(10$\bar{1}$0) surface of β-Si$_{3}$N$_{4}$ with NH$_{2}$ and NH coverages of 4.5 and 4.5 nm⁻², O atom (in CHO2; bonded to C, and to Si of the surface) of the adsorbed product of the step NH2* + HCOOH → O2CH* + NH3, adsorbed at a surface density of 0.76 × 10¹⁴ per cm² by r²SCAN on r²SCAN+rVV10 geometries (remark: the product may have lower forms) → Bader charge on O in the ground state -1.41 e, net Bader charge of the core-ionized oxygen atom, core-hole charge included -0.82 e, ΔN$_{Bader}$ of the adsorbate (core-hole state minus ground state, overestimates charge transfer) 0.21
monoclinic O$_{2}$Zr (space group P2$_{1}$/c), O–Ta defect pair ($\mathrm{O_{i}}$–$\mathrm{Ta_{Zr}}$), charge 0, spin 1/2, about C1 symmetry, nucleus: Ta with 7 O at 1.94 to 2.31 Å, part of the defect, 3.73 Å from the atom with the most spin by HSE06 (remark: this charge is never the stable one) → net spin within the atom's Voronoi cell -0.001 electrons, N$_{d}$↑ − N$_{d}$↓ in the atom's PAW sphere -0.001 electrons
Si dangling bond (backed by three Si) with added NH2 near the interface of nitrided SiO2 on Si(001), distance from interface 1 into the Si: 1.4 Å by HSE06 (remark: one site in one model; shallow levels aren't counted; a lower structure may be missing; its depth differs with its charge) → stable defect charge state q from VBM to CBM of Si 0.00 e
Ge(111) surface with each topmost Ge atom bonded to one H atom, etch step (*Ge)SiH(OH)2 + H2O(g) → *GeH + SiH(OH)3(g) (H2O breaking the last Si-Ge back bond), in-plane cell area of 1.25 nm² by HSE06-D3(BJ)//r²SCAN+rVV10 (remark: not checked against measurements) → energy change on adsorption of the intact reactant (negative if bound) -0.40 eV, E(separated products) − E(separated reactants) -0.54 eV, energy change on forming the adsorbed products from the separated reactants -0.84 eV, desorption energy E$_{des}$ of the volatile product 0.30 eV
the gas-phase dissociation MnCp(CO)2(PF3) → MnCp(CO)2 + PF3 by r²SCAN-D4//ωB97X-D3(BJ) (remark: not checked against measurements; the double hybrid and the other functionals disagree; a ground state's spin is unsure) → BDE(0 K) 2.27 eV
gas-phase ligand exchange Ni(acac)2 + Si2H6 → NiH(acac) + CH3C(O)CHC(CH3)OSiH2SiH3, acac: acetylacetonate by ωB97X-D3(BJ) → Si–H interatomic distance for the bond undergoing reaction in the second reactant 1.49 Å, Mayer bond order (MBO) of the reactive Si–H bond in the second reactant 0.95, Hirshfeld stockholder charge on the Si atom where the second reactant reacts 0.2 e
gaseous Pt(CO)3(PMe3), name: tricarbonyl(trimethylphosphine)platinum by ωB97M-V//ωB97X-D3(BJ) → proportion of C 2p character in the extra electron's orbital at the fragmented anion geometry 62 %, proportion of O 2p character in the extra electron's orbital at the fragmented anion geometry 23 %, excess-electron MO character beyond the occupied free-atom AO shells in the dissociated anion 13 %, rms radius of the added electron's orbital after fragmentation of the anion 2.4 Å
gaseous PbI2, name: lead diiodide by binary-encounter-Bethe (BEB) theory on G0W0 levels//ωB97X-D3(BJ) (remark: not checked against measurements; too low, as an outer core shell is left out) → electron kinetic energy at the ionisation cross-section peak (E$_{peak}$) 49 eV
α-Al$_{2}$O$_{3}$, Si–Cl defect pair ($\mathrm{Si_{Al}}$–$\mathrm{Cl_{O}}$), charge -1, spin 1/2, about C1 symmetry, nucleus: Si with 3 O at 1.84 to 2.03 Å, part of the defect and with the most spin by HSE06 (remark: the isotropic part lacks core polarization) → isotropic HFCC of ²⁹Si -827 MHz, ²⁹Si dipolar hyperfine coupling T (A∥ = a$_{iso}$ + 2T) -78.9 MHz
NTa (space group P$\bar{6}$m2), bound I–vacancy pair, with the vacancy on the N site,, I coordination: 6 Ta + 8 N, incl. E$_{f}$ of the N vacancy, μ_I from I2(g), μ_N from elemental N by r²SCAN+rVV10 on rescaled r²SCAN geometries (remark: not checked against measurements; the small cell strains the trapped impurity, raising its energy) → solution energy E$_{sol}$ excluding zero-point energy 12.77 eV, E$_{sol}$ incl. r2SCAN ZPE 12.82 eV
amorphous Zr$_{2}$Al$_{2}$O$_{7}$ network, reaction Al-O + H2 → Al-H + H-O of one molecule with one Al-O bond, one representative bond, r = 2.08 Å, attacked atom Al (neighbors O ×5), leaving atom O (neighbors Al ×2, Zr ×2, angles to the bond 91°/94°/109°) by PBE0-D3(BJ) on r²SCAN+rVV10 geometries (remark: barely checked against measurements; a learned potential made the glass; other bonds change too; probably about 0.2 eV too low, to judge by coupled cluster on molecules; the search is unsure in glasses with a metal; a higher saddle may lie on the way) → transition-state energy relative to the gas-phase molecule and pristine glass 1.78 eV, energy barrier relative to the most stable pre-reaction complex at the bond 1.00 eV
(001)-oriented Si with an otherwise H-saturated 2×1 surface reconstruction, reaction Ge2H5* + H* → GeH2* + GeH4(g) (elimination from an adsorbed fragment; the group's GeH3 leaves with the other site's H, and its Ge atom bonds to that site) at the two atoms of one dimer (Si-Ge2H5 and Si-H), simulation cell of area 2.36 nm² by HSE06-D3(BJ)//r²SCAN+rVV10 with a ωB97M-V cluster correction (remark: not checked against measurements; a higher saddle may lie on the way; the saddle covers only part of the step) → activation energy E$_{a}$ 2.71 eV
low quartz (O$_{2}$Si), Li–N defect pair ($\mathrm{Li_{i}}$–$\mathrm{N_{O}}$), total magnetic moment 1 μB for q = +1 and 0 μB for q = 0 by HISS (remark: such barriers missed their lab check, and real ones can be far lower) → classical h⁺ capture barrier (CCD curve crossing, q$_{initial}$ = 0) 0.53 eV, nonradiative hole capture barrier in the Marcus approximation, charge state 0 before capture 0.46 eV
Ru(acac)3* → Ru(acac)2* + acac* step on ruthenium (0001) bearing 5.7 adsorbed NH per nm², 1.59 nm² cell, acac: acetylacetonate by harmonic transition-state theory on rev-vdW-DF2 (remark: this method missed its lab check on clean surfaces' barriers; the barrier may be far too high, as the path may not begin at the reactant's lowest pose; DFT didn't follow the whole path; may be too fast, as any rise to the separated fragments isn't counted) → log10 of the forward rate coefficient in s⁻¹ at 200 °C 4.7, log10 of the forward rate coefficient in s⁻¹ at 300 °C 6.0, log10 of the forward rate coefficient in s⁻¹ at 400 °C 6.9
B1 MgO, vacancy–Ti defect pair ($\mathrm{V_{Mg}}$–$\mathrm{Ti_{Mg}}$), charge -2, spin 1, about C2v symmetry, nucleus: O with 5 Mg at 2.07 to 2.13 Å and 1 Ti at 2.21 Å, 2.21 Å from the atom with the most spin, mean of 2 alike by HSE06 → isotropic hyperfine parameter a for ¹⁷O 1.16 MHz, ¹⁷O anisotropic hfi parameter (A∥ − a)/2 -1.51 MHz, e²qQ/h for ¹⁷O -0.33 MHz, η 0.80, net spin within the atom's Voronoi cell 0.028 electrons, site-projected net spin of p character (PAW sphere) 0.003 electrons
clean Re(0001) single-crystal surface, ordered monolayer of the carboxylic acid C9H18O2 (R-COOH → RCOO* + ½ H2, R = octyl) by optB88-vdW on rev-vdW-DF2 geometries (remark: this kind of calculation missed its lab check) → packing density with the lowest energy per molecule among 3.81, 4.36 and 5.08 4.36 molecules/nm²
Σ = 5 (310) symmetric tilt boundary about [001] in fcc copper decorated with substitutional ruthenium, coverage of 1 Ru per 0.20 nm² of grain boundary, strained in tension perpendicular to the boundary at 0 K without Poisson contraction, 40-site bicrystal supercell with a smallest lateral dimension of 3.6 Å and boundaries separated by 12 Å by RPBE (remark: not checked against measurements; usually a few % past an instability) → ideal strength in tension, taken as the highest normal stress 14.1 GPa
a-In–Ga–Zn–O with cation ratio In:Ga:Zn = 2:1:2, O atom (bonded to 1 In and 2 Ga; to 2 In and 2 Ga without the defect; 3.63 Å from the defect) at interstitial H (charge -1; as a hydroxyl; nearest metals Zn at 2.5 Å, In at 2.7 Å, In at 2.8 Å, In at 3.0 Å and Zn at 3.1 Å) by HSE06 on r²SCAN geometries (remark: such values missed their lab check; a learned potential made the glass; metals trap two of the electrons, and in HSE06 such forms are almost never as stable as charge +1; includes a lasting rearrangement of the glass) → C_Q(¹⁷O) 4.97 MHz
amorphous indium zinc oxide with an atomic In:Zn ratio of 2:1, O atom (bonded to 3 In and 1 Zn; 3.59 Å from the defect) at an O vacancy (charge +2; the missing O was bonded to 3 In; nearest metals In at 2.0 Å, In at 2.5 Å, In at 3.4 Å, In at 3.5 Å and In at 3.7 Å) by LAK on r²SCAN geometries (remark: such values missed their lab check; a learned potential made the glass) → C_Q(¹⁷O) 2.07 MHz
cleavage of the Sc–N bond by HF in water for the ScCl$_{2}$(H$_{2}$O)-NHSc(OH)$_{2}$(H$_{2}$O) cluster model of ScN, extra explicit waters: 3, etchant: 1 M, path: new group binds to the metal first by ωB97M-V/C-PCM//B3LYP-D4 (remark: this method missed its lab check; the change with temperature is unreliable; the metal has fewer neighbors than in many solids, so may react far more easily than its film; the metal may hold too few waters; ωB97M-V's barriers on metals are below measured ones; forms with a further bridge, which can be much lower, were left out) → log10(k$_{Eyring}$/s⁻¹) per bond at 80 °C with 1 mol/L etchant 1.2
C vacancy near the interface of an Al$_{2}$O$_{3}$ layer on 4H-SiC(0001), in 4H-SiC, 5.9 Å from interface 2 on the C face (000$\bar{1}$) facing Al$_{2}$O$_{3}$, bonded to 4 Si by HSE06 (remark: one site in one model; this method missed its lab check) → Fermi contact coupling of 29Si at the atom carrying the most spin, charge state -1 -319.4 MHz
amorphous InGaZnO4 (cooled at 270 K/ps), O atom (of a hydroxyl; neighbours Zn at 1.97 Å (which has 4 O), Zn at 2.06 Å (4 O), Ga at 2.10 Å (5 O); H at 0.984 Å; 0.98 Å from the defect) at interstitial H (charge +1; as a hydroxyl; nearest metals Zn at 2.3 Å, Zn at 2.5 Å, Ga at 2.7 Å, Ga at 3.0 Å and In at 3.0 Å) by LAK with a full core hole on r²SCAN geometries (remark: such values missed their lab check; a learned potential made the glass) → O K-edge absorption onset shift relative to the same atom without the defect 2.33 eV, O K-edge XAS centroid shift vs. the same atom in the defect-free structure 0.37 eV
t-phase Hf$_{0.5}$Zr$_{0.5}$O$_{2}$ (space group P42/nmc), epitaxially strained to the (101) plane of the polar phase at -1% biaxial strain, in its own lowest-energy orientation, single Hf$_{16}$Zr$_{16}$O$_{64}$ SQS by r²SCAN+rVV10 (remark: this method missed its lab check) → film energy relative to the polar orthorhombic phase (Pca2_1) film 56.3 meV per formula unit
zinc-blende GaP (space group F-43m), N on P's site next to Si on Ga's site, in its lowest form at each charge by HSE06 (remark: not checked against measurements) → algebraically smallest eigenvalue of P$_{ij}$, the elastic dipole tensor, in the -1 charge state with E$_{F}$ at the valence-band edge (positive if the crystal expands) -20.2 eV, middle principal elastic dipole moment at charge -1, Fermi level at VBM (sign convention: positive expands the crystal) -14.7 eV, highest principal component of the elastic dipole tensor, P$_{max}$ (charge state -1, Fermi level at the valence band maximum, positive for expansion of the host) 2.3 eV